Formula  Symmetry  System  Method  Result  measured
Sn2GeSi  R3m, rhombohedral  +1.5% isotropic strain within the (0001) plane  TASK  calculated lowest direct band-gap energy E_dir 0.153 eV  -
Cs2Na2Mg4SbAs3  I4mm, tetragonal  -1.2% isotropic strain within the (001) plane  WC  calculated lowest direct band-gap energy E_dir 0.999 eV  -
CuSiAsO  R3m, rhombohedral  -  MN12-SX  calculated lowest direct band-gap energy E_dir 1.641 eV  -
Zr2TaNbO8F2  P2, monoclinic  +2.25% isotropic strain within the (001) plane  r2SCAN+D3(BJ)-ATM  calculated lowest direct band-gap energy E_dir 3.677 eV  -
SrLaAuSTe2  Cmcm, orthorhombic  -  BLYP  calculated lowest direct band-gap energy E_dir 0.861 eV  -
KScCdF6  P312  -  r2SCANh  calculated lowest direct band-gap energy E_dir 7.059 eV  -
Pb2SnSTe2  P3m1  at 1.5 GPa  HISS  calculated lowest direct band-gap energy E_dir 0.736 eV  -
SnSi2Ge3  Cm, monoclinic  -2% isotropic strain within the (001) plane  LC-ωPBE  calculated lowest direct band-gap energy E_dir 6.102 eV  -
LiAlSe2O8  C2/m, monoclinic  -  r2SCANh  calculated lowest direct band-gap energy E_dir 4.970 eV  -
LiGaO2 (lithium gallium oxide)  I4_1/amd, tetragonal  -  B3PW91  calculated lowest direct band-gap energy E_dir 5.785 eV  LiGaO2 (orthorhombic, Pna21): band gap = 5.6 eV
YAt3  Cmcm, orthorhombic  -  HSE06+D3(BJ)  calculated lowest direct band-gap energy E_dir 2.076 eV; harmonic mean of the directional hole effective masses 0.516 mₑ; G_H 14.33 GPa; E_VRH 36.10 GPa; Poisson's ratio (Voigt–Reuss–Hill average) 0.259  -
LiPbSeI  R3m, rhombohedral  -  HSE06  calculated lowest direct band-gap energy E_dir 2.475 eV  -
zinc-blende BeS  F-43m  -  HSE06  calculated lowest direct band-gap energy E_dir 6.947 eV  -
Ba2Ag2SeTeF2  P4mm, tetragonal  +3% biaxial strain parallel to (100), zero out-of-plane strain  DD-RSH-CAM  calculated lowest direct band-gap energy E_dir 2.575 eV  -
rock salt lead(II) selenide  -  +2.4% isotropic strain within the (110) plane  HSE06  calculated lowest direct band-gap energy E_dir 0.856 eV; strain energy E_s 9.611 meV per atom; half-trace of the in-plane stress tensor (compression negative) 2.110 GPa  unstrained PbSe (rocksalt, Fm-3m): smallest direct gap = 0.29 eV (300 K)
In2GaAlP4  R3m, rhombohedral  in the In2GaAlAs4 lattice  PBE0+SOC  calculated lowest direct band-gap energy E_dir 1.807 eV  -
Rb2NaAuO  P4/mmm, tetragonal  -  r2SCAN  calculated lowest direct band-gap energy E_dir 0.976 eV  -
LiSnP  P3m1, trigonal  -  HSE06  calculated lowest direct band-gap energy E_dir 2.229 eV  -
Ir2SbAsSe2  P2_1, monoclinic  under uniaxial strain of -2.25% in the [001] direction  r2SCAN0  calculated lowest direct band-gap energy E_dir 2.917 eV  -
Sn3As4  P-43m, cubic  -  M08-SO  calculated lowest direct band-gap energy E_dir 2.442 eV  -
Al4AsSb3  I-42m, tetragonal  -  vdW-DF-cx  calculated lowest direct band-gap energy E_dir 1.040 eV  -
Mg2CdHg4S7  R3m  -  HSE06  calculated lowest direct band-gap energy E_dir 1.098 eV  -
Hg3SSe2  P3m1  at 8 GPa  HISS  calculated lowest direct band-gap energy E_dir 0.484 eV  -
Sr2Ca2SbBiO  I4mm, tetragonal  under uniaxial strain of +1% in the [001] direction  DD-r2SCANH  calculated lowest direct band-gap energy E_dir 1.880 eV  -